DFT results

compound  symmetry  case  method  remark  result
cubic Nb2VMo  F-43m, #216  -  HSEsol  -  calculated bandgap energy 0.00 eV
(10-10) trigonal NbWMn4 surface  P-3m1, #164  slab thickness = 12.2 Å  PET-OMat-S (machine-learned potential)  -  surface formation energy 2.93 J m-2
LiRhZn  Pm  -  HSE12+SOC  -  calculated bandgap energy 0.00 eV
NaPd3Ge2  Imma  -  r2SCAN  -  a 7.294 Å; unit-cell parameter b 9.994 Å; cell parameter along the c axis 5.809 Å
tetragonal PtPdCu6  P4/mmm, #123  -  MS-B86bl  -  near-Fermi-level density of states (DOS, window half-width ≈ 0.4 eV) 0.458 states/eV per atom
YScSe2  P-3m1  (11-20) surface, 9.5 Å film  PBEsol  -  surface formation energy 1.04 J m-2
tetragonal Ca2Cu4GaSi3  P-4m2, #115  -  vdW-DF-cx  -  near-Fermi-level density of states (DOS, window half-width ≈ 0.4 eV) 0.396 states/eV per atom
monoclinic Be6Hg2Mg3ZnTe12  Cm, #8  -  r2SCAN  -  formation energy per atom -0.49 eV atom⁻¹
cubic IrPt7  Fm-3m, #225  neutral Pt_Ir, 32-atom simulation cell, Ir-rich chemical potentials  SevenNet-l3i5 (machine-learned potential)  -  energy of formation -0.46 eV
monoclinic Ca2PdRh3Ge2P2  C2, #5  -  BEEF-vdW  -  calculated bandgap energy 0.00 eV
cubic Li3BaTa4O12  Im-3, #204  -  TM  -  near-Fermi-level density of states (DOS, window half-width ≈ 0.4 eV) 0.139 states/eV per atom
trigonal HfSn4Se10  P-3m1, #164  S_Se (site 2 of 5), dopant: S, 10%  GLLB-SC  -  calculated largest energy gap near the Fermi level 1.407 eV; calculated energy of the lowest unoccupied state relative to the highest occupied state 1.407 eV
tetragonal Ca3Mg4La  P4/mmm, #123  neutral La_Mg (next to 4 Ca and 4 La), supercell of 32 atoms  HSE06  -  near-Fermi-level density of states (DOS, window half-width ≈ 0.4 eV) 0.750 states/eV per atom
Ta2VO6  P42/mnm  Zr substituting for Ta, 1 in 8  OFR2  not the ground state  total magnetic moment per cell 11 μ_B; largest single-site spin moment (m_max) 2.251 μ_B
(11-20) rhombohedral La2Zr3Zn2 surface  R3m, #160  slab thickness = 12.7 Å  vdW-DF-cx  -  vacuum work function 2.63 eV
MgEr2  I4/mmm  (001) surface, 6.6 Å film  PBEsol  -  net magnetization 1.52 μB per atom
Be17Zr2  R-3m  Ti substituting for Zr, 1 in 4  HSE06  doubtful: it includes the strain energy of another functional's geometry  substitution energy 0.63 eV
(110) orthorhombic ordered MgGe0.5Si0.5N2 surface  Pmn21, #31  slab thickness = 8.4 Å  PET-OMAD-S (machine-learned potential)  -  surface formation energy 1.59 J m-2
tetragonal ordered Ag5ZnAs0.5P0.5  I4/mmm, #139  -  BEEF-vdW  -  near-Fermi-level density of states (DOS, window half-width ≈ 0.4 eV) 0.308 states/eV per atom; excess enthalpy over a mechanical mixture of P4/mmm Ag5ZnP and P4/mmm Ag5ZnAs 0.707 meV/atom
(001) orthorhombic MgY2 surface  Cmcm, #63  slab thickness = 13.5 Å  SG4  -  calculated bandgap energy 0.00 eV
O1-NiO2  -  Ge_Ni, 1 out of 9  DD-r²SCANH  -  calculated largest energy gap near the Fermi level 1.967 eV; calculated energy of the lowest unoccupied state relative to the highest occupied state 1.967 eV
(11-20) rhombohedral HgGa4P4Se surface  R3m, #160  slab thickness = 7.8 Å  PBEsol  -  E_vac − E_CBM 4.13 eV
monoclinic Ta3W3S6SbTe5  Cm, #8  well-separated dopants  r²SCAN+rVV10+SOC  -  near-Fermi-level density of states (DOS, window half-width ≈ 0.4 eV) 0.447 states/eV per atom
(100) tetragonal Rb2TiCl4Br2 surface  I4/mmm, #139  slab thickness = 3.6 Å  PET-OMat-S (machine-learned potential)  -  surface formation energy 0.08 J m-2
CuIn2S2Se2  C2  -  BEEF-vdW  -  near-Fermi-level density of states (DOS, window half-width ≈ 0.4 eV) 0.666 states/eV per atom
trigonal Sr3As2  P-3m1, #164  -  r2SCAN  doubtful: it relaxed to a cell whose proportions differ from the given one's by over 8%  stiffness matrix element C13 30.39 GPa; stiffness matrix element C33 21.28 GPa; stiffness matrix element C44 30.07 GPa; Poisson's ratio (Voigt–Reuss–Hill average) 0.293; v_L (polycrystal) 3.156 km/s; transverse sound velocity v_t of the polycrystalline aggregate 1.706 km/s
rhombohedral Nb8CuNi3Al12  R-3m, #166  -  PBEsol  -  mean atomic volume 14.7 Å^3/atom
SrNi4Sn2  I4/mcm  (101) surface, 8.2 Å film  r2SCAN  -  near-Fermi-level density of states (DOS, window half-width ≈ 0.2 eV) 0.719 states/eV per atom
tetragonal Ta2Ni3  P4/nmm, #129  Hf_Ta (10-fold site), 1 out of 16  PBEsol  -  near-Fermi-level density of states (DOS, window half-width ≈ 0.4 eV) 0.509 states/eV per atom
C40 VGe2  -  -  r2SCAN  -  near-Fermi-level density of states (DOS, window half-width ≈ 0.4 eV) 0.495 states/eV per atom
Zr3CP  Cmcm  -  PBEsol  -  mean atomic volume 16.2 Å^3/atom
tetragonal FeCo2Al4  I4/mmm, #139  -  PBEsol  -  near-Fermi-level density of states (DOS, window half-width ≈ 0.4 eV) 0.484 states/eV per atom; spin polarization ratio near the Fermi energy 1.39 %; largest single-site spin moment (m_max) 0.063 μ_B